First-principles data

formula	space group	functional	result
Al2Ga5N5As2	Cm, #8	PET-MAD-S 1.6 (machine-learned potential)	K_0 140 GPa
hafnium manganese arsenide (Hf6MnAs2)	P-62m, #189	DFT (PBEsol)	cell volume per atom 18.3 Å³ per atom